According to r²SCAN molecular dynamics, one impact of a neutral 25 eV Cl atom on rearranged amorphous Si3N4 with F and NH (impinging normally, impact parameters 1.77 Å (H, 0.7 Å above the top) and 1.30 Å (N, at the top), slab 0 K, depth below the host's uppermost atom, negative if above) (remark: one trajectory, not a mean; a learned potential made the glass) has a depth of the projectile (at 0.8 fs) of -3.11 Å, a depth of the projectile (at 6.1 fs) of -2.48 Å, a depth of the projectile (at 11.5 fs) of -1.85 Å, a depth of the projectile (at 16.9 fs) of -1.23 Å, a depth of the projectile (at 23.4 fs) of -0.55 Å and a depth of the projectile (at 31.1 fs) of 0.05 Å.
At the r²SCAN+rVV10 + SOC level, Y on Mo's site beside a vacancy of Te in free-standing monolayer 2H-MoTe2 (remark: such values missed their lab check) shows a transition level above valence band (+1/0) of -0.26 eV, a transition level below conduction band (+1/0) of 1.30 eV, a transition level relative to the vacuum level (+1/0) of -5.21 eV, a transition level above valence band (0/-1) of 0.43 eV, a transition level below conduction band (0/-1) of 0.61 eV and a transition level relative to the vacuum level (0/-1) of -4.52 eV.
At the r²SCAN ΔSCF on r²SCAN+rVV10 geometries level, a C atom (in C4H12HfN2; bonded to 3 H and N; one of 4 alike) of the adsorbed product of the step O-H* + O-Hf(NMe2)3* → (O)2Hf(NMe2)2* + HNMe2 (earlier: Hf(NMe2)4 binds at O-H and loses NMe2 as HNMe2) on hydroxylated hexagonal La2O3(0001), with 10.0 OH per nm² (coverage 0.83 per nm²) (remark: not checked against measurements; one of several forms of this termination; the surface is metastable, as it has a lower form; the product may have lower forms; a little less sure, as it converged slowly) shows a core-level C 1s binding-energy shift (relative to C bonded to 3 H and N in gaseous Hf(NMe2)4, a mean over 8 such atoms) of -1.59 eV and a final-state (screening) part of the C 1s shift (relative to C bonded to 3 H and N in gaseous Hf(NMe2)4, a mean over 8 such atoms) of -0.73 eV.
At the hybrid DFT (HSE06) level, magnesium substituting for aluminum neighboring magnesium substituting for aluminum (Mg_{Al}–Mg_{Al}) in wurtzite AlN (P6_3mc, #186) (charge +1, spin 3/2, about C1 symmetry, nucleus: Al with 4 N at 1.86 to 1.91 Å, 3.74 Å from the atom with the most spin) shows a quadrupole coupling eQVzz/h of ²⁷Al of 5.38 MHz, a field-gradient asymmetry η of 0.52, a net spin on the atom (in its Voronoi cell) of -0.002 electrons, a net s spin on the atom (in its PAW sphere) of -0.003 electrons, a net p spin on the atom (in its PAW sphere) of -0.003 electrons and a net d spin on the atom (in its PAW sphere) of 0.005 electrons.
At the TASK level, an O vacancy with added N near the interface of nitrided SiO2 on the polar faces of 4H-SiC (0.9 Å from interface 1 on the nitrided amorphous SiO2 side, Si face (0001) of 4H-SiC) (remark: one site in one model; the same calculation in HSE06 missed its lab check) shows a transition level above valence band of 4H-SiC (0/-1) of 0.80 eV.
At the PBEsol (partly with r²SCAN force constants) + T-matrix and Boltzmann transport level, the sodium interstitial (Na_{i}) in diamond (C) (1×10²⁰ cm⁻³ of defects in the -1 charge state, neglecting phonon-carrier scattering) (remark: the same calculation in r2SCAN missed its lab check on dopants that give free carriers; from a small supercell, whose images affect the defect strongly) shows a reduction of the lattice thermal conductivity at 300 K of 79 % and an added thermal resistivity at 300 K of 1.6 m K/kW.
According to DFT (r2SCAN), Si impurity at the Sigma 11 (332) symmetric tilt boundary about [1-10] in fcc Cu (one solute per 1.20 nm² of boundary area) (remark: not checked against measurements) has a free-surface segregation energy from a substitutional site in bulk Cu (negative if bound) (solute at its most stable site on either fracture surface) of -0.46 eV.
At the r²SCAN+rVV10//rev-vdW-DF2 level, the breakup of surface-bound HCOOH into adsorbed HCO and OH fragments on the (110) face of molybdenum already carrying 3.6 PF3 per square nanometer (periodic surface cell of 1.12 square nanometres) (remark: the same calculation in rev-vdW-DF2 missed its lab check on clean surfaces' barriers; any barrier to entering the layer is left out) shows an energy of the transition state relative to the gas-phase reactant of -1.74 eV.
According to PBEsol ΔSCF on HSE06 geometries, an N atom (bonded to 3 Al at 1.81 to 1.82 Å; 0.0 Å from the defect's centre; 1.3 Å into the Al0.25Ga0.75N from the interface at the N face (000-1) of Al0.25Ga0.75N) at an N dangling bond (backed by three Al) (charge -1; 1.3 Å into the Al0.25Ga0.75N from the interface at the N face (000-1) of Al0.25Ga0.75N) in a stack of Al2O3 on (0001) Al0.25Ga0.75N (remark: atoms' shifts narrowly missed their lab check; one small model of the interface; the glass has partly ordered) has a core-level N 1s binding-energy shift (relative to the same atom without the defect) of -2.65 eV, an initial-state part of the N 1s shift (relative to the same atom without the defect) of -2.11 eV and a final-state (screening) part of the N 1s shift (relative to the same atom without the defect) of -0.54 eV.
At the DD-PBE0 on HSE06 geometries level, aluminum substituting for hafnium neighboring tantalum substituting for hafnium (Al_{Hf}–Ta_{Hf}) in o-HfO2 (Pca2_1, #29) (charge -1, spin 1/2, about C1 symmetry, nucleus: Al with 6 O at 1.89 to 2.10 Å, part of the defect, 3.73 Å from the atom with the most spin) (remark: the electron may be partly the host's own) shows a net spin on the atom (in its Voronoi cell) of 0.000 electrons.
According to PBE0-D3(BJ)/SMD//B3LYP-D4, the aqueous cleavage of the Si-Si bond of SiH(SiH3)2-SiH3 (a cluster model of silicon) by HF2⁻ (4 further explicit waters, etchant at 1 mol/L, associative path) (remark: this method missed its lab check) has a Gibbs energy of the reactant complex relative to the separated reactants (25 °C) of 25.0 kJ/mol, a Gibbs energy of the first transition state relative to the separated reactants (Si-F forms and 2 H transfers, 25 °C) of 71.7 kJ/mol, a Gibbs energy of the intermediate relative to the separated reactants (adduct, 25 °C) of 64.3 kJ/mol, a Gibbs energy of the second transition state relative to the separated reactants (Si-Si breaks and 2 H transfers, 25 °C) of 129.0 kJ/mol and a Gibbs energy of the product complex relative to the separated reactants (25 °C) of -17.0 kJ/mol.
According to r²SCAN+rVV10, the ligand transfer F* + SiCl4 → Cl* + SiFCl3, which hands Cl to a top Al atom (originally bonded to 2 O and 2 F; already with 1 Cl in place of as many F) on (0001) surface of fluorinated α-Al2O3, 10.2 F atoms/nm² (in-plane supercell area: 1.37 nm2) (remark: the starting surface has a lower form) has a Bader charge of the reacting Al atom at the transition state of 2.54 e, a Bader charge of the reacting F atom at the transition state of -0.91 e, a Bader charge of the reacting Si atom at the transition state of 2.97 e and a Bader charge of the reacting Cl atom at the transition state of -0.74 e.